Calculated properties

Calculations on a Cu atom occupying an Au lattice site (Cu_{Au}) in cubic AuAl2 [Fm-3m, cubic] with PBEsol on r2SCAN geometries (remark: not checked against measurements) yield a solution energy of Cu relative to bulk Cu and bulk Au of 0.90 eV.
Calculations on a C atom (bonded to 3 H and Si) of intact adsorbed SiMeCl3 on (-111)-oriented monoclinic HfO2 after surface hydroxylation (2.3 × 10¹⁴ terminal and 2.3 × 10¹⁴ bridging OH groups/cm²) (surface coverage 0.76 nm⁻²) with r2SCAN on r2SCAN+rVV10 geometries (remark: at best metastable, as a reacted form is lower) yield a ground-state Bader charge of C of -0.78 e, a Bader charge of C with the core hole (hole charge included) of -1.43 e and a Bader electrons gained by the adsorbate upon core-hole creation (overestimates the charge transfer) of 0.13.
With optB88-vdW//rev-vdW-DF2, we obtain for the reaction Rh(C2H4)2(acac)* → Rh(C2H4)2* + acac* on Rh(111) precovered with 23.5 B per nm² (1.57 nm² cell, acac: acetylacetonate) (remark: the same calculation in rev-vdW-DF2 missed its lab check on clean surfaces' barriers; the layer has a lower arrangement that the search missed; the surface itself rearranges; the search may have missed a lower arrangement of the layer; DFT didn't follow the whole path) an Ea,app (from the gas-phase reactant) of -1.73 eV and a transition-state destabilization relative to the clean surface, both energies referenced to the gas (positive = less stable) of 0.30 eV.
With r2SCAN+rVV10, we obtain for the band of the rock of CH2 bonded to two C (mixed with the C-C stretch of CH2 bonded to two C; the 3rd highest in wavenumber of 5 such; one mode per cell) at the reacting site after the step O-H* + Ir(EtCp)(cod) → O-Ir(cod)* + EtCpH (cod = 1,5-cyclooctadiene) on α-cristobalite SiO2(101) with a single-silanol density of 4.9 nm⁻² (supercell cross-section 1.6 nm²) (remark: such values missed their lab check in r2SCAN+rVV10; the product may have lower forms) an ω_harm of 817 1/cm and a harmonic wavenumber ν̃ of the deuterated analogue (D instead of H) of 701 1/cm.
With r²SCAN, we obtain for the F-C pair (F_{i}–C_{Ge}) in Ge (at the measured lattice, charge -1, C2v symmetry, atom: the defect's C, with 4 Ge as neighbours) (remark: the cell may be too small) an Einstein wavenumber ν̃_E in the stiffest direction with the remaining atoms held fixed of 539 1/cm, a second-highest vibrational wavenumber from the single-atom partial Hessian (all other atoms frozen) of 510 1/cm and an Einstein wavenumber along the softest principal axis (all other atoms fixed) of 480 1/cm.
Calculations on a Zn atom (bonded to 3 O; 3.12 Å from the defect) at interstitial H (charge +1; as a hydroxyl; nearest metals Ga at 2.5 Å, Zn at 2.6 Å, In at 3.0 Å, Zn at 3.0 Å and Zn at 3.1 Å) in amorphous indium gallium zinc oxide with an atomic ratio of In:Ga:Zn = 1:3:6 with r²SCAN (remark: such values missed their lab check; a learned potential made the glass) yield a ⁶⁷Zn NQCC (C_Q) of 60.5 MHz and an EFG asymmetry parameter η of 0.19.
With LAK ΔSCF on r2SCAN geometries, we obtain for an O atom (neighbours Ga at 1.91 Å (which has 3 O), Zn at 1.94 Å (4 O), Zn at 2.00 Å (4 O), Zn at 2.00 Å (3 O); 2.5 Å from the defect) at an O vacancy holding one H (charge +1; as H on metal; the missing O was bonded to 1 Ga and 3 Zn; nearest metals Ga at 1.7 Å, Zn at 2.2 Å, Zn at 2.3 Å, Zn at 2.6 Å and Zn at 3.4 Å) in amorphous Ga-Zn oxide (Ga:Zn = 1:2) (remark: not checked against measurements; a learned potential made the glass; without the cell's charged background, about 0.2 eV higher per unit of positive charge) a core-electron binding energy shift ΔCEBE of O 1s from the O mean in the defect-free film of 0.23 eV.
Calculations on the gas-phase ion-pair formation e⁻ + SbCl3(NHMe2) → SbCl2(NHMe2)⁺ + Cl⁻ + e⁻ with CCSD(T)//ωB97X-D3(BJ) (remark: not checked against measurements) yield a thermodynamic threshold energy at 0 K of 6.01 eV.
Calculations on a Zn atom (bonded to 4 O; 3.30 Å from the defect) at an O vacancy holding two H (charge 0; as two H on metals; the missing O was bonded to 1 Ga and 2 Zn; nearest metals Ga at 1.9 Å, Zn at 1.9 Å, Zn at 2.1 Å, Zn at 3.1 Å and Ga at 3.3 Å) in amorphous indium gallium zinc oxide with an atomic ratio of In:Ga:Zn = 1:1:2 with r²SCAN (remark: such values missed their lab check; a learned potential made the glass; the sign means little, as η is near 1) yield a ⁶⁷Zn NQCC (C_Q) of 12.0 MHz and an EFG asymmetry parameter η of 0.90.
With r2SCAN-D4//ωB97X-D3(BJ), we obtain for the protonolysis channel of the gas-phase RhCl3 + HN(CH3)2 reaction leading to Rh(N(CH3)2)Cl2 + HCl (remark: the same calculation in ωB97M-V missed its lab check on activation energies; a ground state's spin is unsure) a ΔH‡(298 K) relative to separated reactants on the singlet surface of -54.6 kJ/mol.
With binary-encounter-Bethe (BEB) theory on G0W0 levels//ωB97X-D3(BJ), we obtain for gaseous PbBr (name: lead monobromide) (remark: not checked against measurements; too low, as an outer core shell is left out) a Maxwellian-averaged ionization rate coefficient at an electron temperature of 2 eV of 1.2e-15 m³/s, a Maxwellian-averaged ionization rate coefficient at an electron temperature of 3 eV of 6.3e-15 m³/s, a Maxwellian-averaged ionization rate coefficient at an electron temperature of 5 eV of 2.8e-14 m³/s and a Maxwellian-averaged ionization rate coefficient at an electron temperature of 10 eV of 1e-13 m³/s.
Calculations on the reaction Rh(Cp)* → Rh(cyclo[CCHCHCHCH])* + H* on Si-terminated MnP-type RhSi(011) (axes b < a < c) precovered with 15.2 Si per nm² (cell cross-section 1.58 nm^2) with harmonic transition-state theory on rev-vdW-DF2 (remark: this method missed its lab check on clean surfaces' barriers; the surface itself rearranges) yield a log10 of the forward rate coefficient in s⁻¹ at 200 °C of -0.4, a log10 of the forward rate coefficient in s⁻¹ at 300 °C of 1.8 and a log10 of the forward rate coefficient in s⁻¹ at 400 °C of 3.4.
With r2SCAN+rVV10//rev-vdW-DF2, we obtain for the reaction Ir(cod)Cp(g) + 23/5 N2H4(g) → Ir(s) + 46/5 HCN(g) + 11/2 H2(g) + 19/5 CH4(g) (cod: 1,5-cyclooctadiene) (remark: this method missed its lab check, putting depositions too far uphill) a reaction energy (electronic) of 7.51 eV, a free energy of reaction, ΔGr, at 200 °C and a partial pressure of 1 bar for each gas of -3.97 eV, a free energy of reaction, ΔGr, at 300 °C and a partial pressure of 1 bar for each gas of -5.91 eV and a free energy of reaction, ΔGr, at 400 °C and a partial pressure of 1 bar for each gas of -7.86 eV.
Calculations on an In atom (neighbours O at 2.10, 2.17, 2.18 and 2.20 Å; H at 1.83 Å; nearest metal In at 3.25 Å; 1.83 Å from the defect) at an O vacancy holding one H (charge 0; as H on metal; the missing O was bonded to 3 In; nearest metals In at 2.0 Å, In at 2.3 Å, Zn at 2.8 Å, In at 2.8 Å and Zn at 3.2 Å) in amorphous indium-zinc oxide (1:1 In:Zn) with LAK on r2SCAN geometries (remark: not checked against measurements; a learned potential made the glass; it may ionize in a larger cell; the isotropic part lacks core polarization; this form is never the stable one in HSE06) yield an a_iso(¹¹⁵In) of -76.7 MHz, a ¹¹⁵In hyperfine interaction along the principal axis of weakest coupling of -69.6 MHz, a principal ¹¹⁵In hyperfine coupling constant of intermediate magnitude of -79.4 MHz and a principal ¹¹⁵In hyperfine coupling constant of greatest magnitude of -81.2 MHz.
With r2SCAN+rVV10, we obtain for the SrO-terminated (001) surface of tetragonal SrTiO3, bare before adsorbing 5.0 HBr per nm² (1.21 nm^2 surface supercell) (remark: a rebuilt layer, which a real surface needn't reach) a mean net atomic charge (Bader) before modification, surface O that gains 1 added H neighbours of -1.39 e, a mean net atomic charge (Bader) after modification, surface O with 1 added H neighbors of -1.35 e, a mean length of the intact back bonds to Sr, Ti before the modification (surface O bonded to 1 H of the added atoms) of 2.492 Å and a mean length of the intact back bonds to Sr, Ti after the modification (surface O bonded to 1 H of the added atoms) of 2.492 Å.
Calculations on the Ru-F pair (Ru on Al's site and F off-centre on a vacant Al site) in cubic Al [Fm-3m, cubic] (108-site supercell, pair separation 3.42 Å, lattice-site separation 2.82 Å, 1 common host neighbor, F coordinated by 3 Al) with RPBE on rescaled r2SCAN geometries (remark: the same calculation in r2SCAN missed its lab check on indium's pairs in Cu and Ag; may include binding to the vacancy beside F; may not be converged with the k-mesh) yield a binding energy (positive for attraction) of -0.030 eV.
Calculations on the Zn-N pair (Zn_{In}–N_{O}) in c-In2O3 (charge -1, spin 1/2, on the In site with 6 O at a mean 2.19 Å, about C1 symmetry, nucleus: Zn with 5 O at 2.01 to 2.22 Å, part of the defect, 2.63 Å from the atom with the most spin) with r2SCAN on HSE06 geometries (remark: the isotropic part lacks core polarization) yield an a_iso(⁶⁷Zn) of -17.0 MHz and a ⁶⁷Zn anisotropic hyperfine constant b (A∥ = a + 2b) of 2.16 MHz.
With HISS, we obtain for C on Ga's site with added H near the interface of Al2O3 on cation-terminated In0.5Ga0.5As(001) (2.9 Å into In0.5Ga0.5As from interface 1 (cation-terminated top (001) face of In0.5Ga0.5As, in contact with Al2O3)) (remark: one site in one model; a metastable level in HSE06; the defect moves or rebonds away from this site; the same calculation in HSE06 missed its lab check) a +2/+1 CTL relative to the In0.5Ga0.5As VBM of 0.75 eV.
Calculations on HCHO adsorbed on Mo(110) precovered with 1.7 PhEt per nm² (1.75 nm² cell, PhEt: ethylbenzene) with rev-vdW-DF2 (remark: this method missed its lab check on clean surfaces; the search may have missed a lower arrangement of the layer; the clean surface's cell may differ in width) yield a ΔE_ads relative to the clean surface (positive = weaker adsorption) of 0.02 eV.
Calculations on an F atom (bonded to C, and to Si of the surface) of intact adsorbed octafluorocyclobutane on clean (0001) surface of β-Si3N4 (surface coverage 0.67 nm⁻²) with PBEsol ΔSCF on r2SCAN+rVV10 geometries (remark: its lab check passed, but had no case like this; the surface is metastable, as it has a lower form; at best metastable, as a reacted form is lower) yield a BE(F 1s) relative to E_vac of the surface prior to adsorption (single-line experimental calibration) of 694.70 eV.
With r2SCAN ΔSCF on r2SCAN+rVV10 geometries, we obtain for a surface Zr atom (bonded to 6 O, and to O of the adsorbate; 1.4 Å below the adsorbate-free surface's top heavy atom; one of 2 alike) beside reacted EtCOOH (split into C3H5O2 (on Zr) and H (on O)) on ZrO2(-111) (monoclinic, clean surface) (surface coverage 0.75 nm⁻²) (remark: its lab check passed, but had no case like this; other products may be lower; less sure for a transition metal in a compound) an EB(Zr 3d5/2) − EB(substrate Zr 3d5/2) of -0.03 eV, an initial-state term of ΔEB(Zr 3d5/2) relative to the substrate line of -0.10 eV and a final-state (screening) contribution to the Zr 3d5/2 binding energy shift from the substrate line of 0.07 eV.
With r²SCAN, we obtain for an ordered alloy with Se on 1 of 16 W sites in W [Im-3m, cubic] (neutral W15Se supercell, space group Pm-3m, uniaxial tension along [100], transverse stresses relaxed) an ε_trans (⊥ load, ⊥ [010]) at ε_axial = +1% of -0.3 %, an ε_trans (⊥ load, ⊥ [010]) at ε_axial = +2.5% of -0.7 %, an ε_trans (⊥ load, ⊥ [010]) at ε_axial = +5% of -1.5 %, an ε_trans (⊥ load, ⊥ [010]) at ε_axial = +7.5% of -2.2 %, an ε_trans (⊥ load, ⊥ [010]) at ε_axial = +10% of -3.0 % and an ε_trans (⊥ load, ⊥ [010]) at ε_axial = +12.5% of -3.8 %.
Calculations on B on C's site next to a vacancy of Si in 4H-SiC [P63mc] (on the hexagonal site of C and the hexagonal site of Si, net spin 0 μB at charge +1 and 1 μB at charge 0) with r²SCAN (remark: one charge is never the lowest (negative U); the same atoms are lower as another defect; the spin is unsure; it has rearranged away from the named sites; the carrier changes its orbital on the way; such barriers missed their lab check, and real ones can be far lower) yield a nonradiative electron capture barrier in the Marcus approximation, charge state +1 before capture of 0.03 eV, a classical activation energy for hole capture at charge 0, from the CC diagram of 1.16 eV and a Marcus hole-capture barrier, q = 0 of 0.81 eV.
With RPBE//rev-vdW-DF2, we obtain for the reaction MoCl5(gas) + 13/3 SiH3Cl(gas) ⟶ MoSi2(solid) + 7/3 SiCl4(gas) + 13/2 H2(gas) (remark: this method missed its lab check, putting depositions too far uphill) a reaction energy (electronic) of -4.37 eV, a free energy of reaction, ΔGr, at 200 °C and a partial pressure of 1 bar for each gas of -5.78 eV, a free energy of reaction, ΔGr, at 300 °C and a partial pressure of 1 bar for each gas of -6.03 eV and a free energy of reaction, ΔGr, at 400 °C and a partial pressure of 1 bar for each gas of -6.28 eV.
Calculations on substitutional Pd (Pd_{C}) in cubic diamond (C) (μ_tot(q = -1) = 3 μB, μ_tot(q = -2) = 2 μB) with DD-r2SCAN (remark: such values missed their lab check) yield an energy released on relaxing charge state -1 from the equilibrium geometry of charge state -2 to its own of 0.17 eV, a Huang–Rhys factor in charge state -1, starting from the geometry of charge state -2 of 4.7, an accepting-mode phonon energy ħΩ for charge state -1, along the -1/-2 configuration coordinate of 36 meV, an energy released on relaxing charge state -2 from the equilibrium geometry of charge state -1 to its own of 0.18 eV, a Huang–Rhys factor in charge state -2, starting from the geometry of charge state -1 of 4.7 and an accepting-mode phonon energy ħΩ for charge state -2, along the -1/-2 configuration coordinate of 37 meV.
With r2SCAN+rVV10, we obtain for the reaction SnH3* + H* → SnH2* + H2(g) (elimination from an adsorbed fragment; the group's H leaves with the other site's H) at two bonded surface atoms (Si-SnH3 and Si-H) on silicon (110) passivated with hydrogen except at the sites involved (slab area 1.25 nm² per cell) (remark: not checked against measurements; the path ends above the lowest product, and the step's own rise may be far lower; the path's product lies well above the lowest) an overall ΔE‡ including the desorption step (greatest rise from any state to any that follows it) of 1.98 eV.
Calculations on a free-standing 0.96 nm diameter [110] nanowire of tetragonal Al3Zr [I4/mmm, tetragonal] (D0_23, 24-atom axial repeat (Al18Zr6)) with RPBE on rescaled r2SCAN geometries (remark: this method missed its lab check on elements' work functions) yield a work function Φ of 3.92 eV.
With PBEsol, we obtain for an adsorbed titanium cluster of 5 atoms on single-layer MoTe2 (best structure from the search, no reaction with the substrate) (remark: the same calculation in r2SCAN+rVV10 missed its lab check) an Eb/n relative to isolated adatoms (positive = attractive) of 1.52 eV, an E/atom above the bulk metal of 1.93 eV, an Eb = (E_slab + n E_atom − E_cluster/slab)/n of 3.89 eV and a ΔE of fission into supported clusters of size 3 and 2 of 2.53 eV.
With r2SCAN+rVV10, we obtain for a shorted capacitor of polar (Pca21) ZrO2 (111) between Re(0001) electrodes (6 cation planes thick, hcp Re strained to fit the film, abrupt single-domain model, polarization counted from cubic fluorite) (remark: this method missed its lab check; includes any change in the interface's bonding) a change in electron barrier height on polarisation reversal (pointing away from the electrode minus towards it) of 0.22 eV and an effective screening length λ_eff of 0.033 Å.
With PBE0-D3(BJ) on r2SCAN+rVV10 geometries, we obtain for the reaction B-C + CH3OH → B-OCH3 + H-C of one molecule with one B-C bond in SiBCN (amorphous, 8 at% H, model formula Si28B24N54C8H10) (for one typical 1.6 Å bond joining the target B (neighbors: 2 N, 1 C) to the leaving C (neighbors: 2 B, 2 Si, angles to this bond 92°, 118° and 121°)) (remark: the same calculation in r2SCAN+rVV10 missed its lab check on reaction energies; the glass is a bond-switching model; this glass's gap and easiest reactions may be those of defects) a reaction energy relative to the gas-phase molecule and the pristine glass (negative = exothermic) of 1.21 eV.
With PBE0-D3(BJ)//ωB97X-D3(BJ), we obtain for the gas-phase protolysis SiH(N(CH3)2)3 + HBr → SiBr(N(CH3)2)3 + H2 (remark: the same calculation in ωB97M-V missed its lab check on activation energies) a ΔH‡(298 K) relative to separated reactants on the singlet surface of 84.8 kJ/mol.
With r2SCAN+rVV10//rev-vdW-DF2, we obtain for HCO adsorbed on the (0001) surface of ruthenium precovered with 1.3 dmbd per nm² (1.59 nm² cell, dmbd: 2,3-dimethylbutadiene) (remark: the same calculation in rev-vdW-DF2 missed its lab check on clean surfaces; an adsorbed state may be short-lived) a formation energy relative to CH4(g), H2O(g) and H2(g) of 1.30 eV.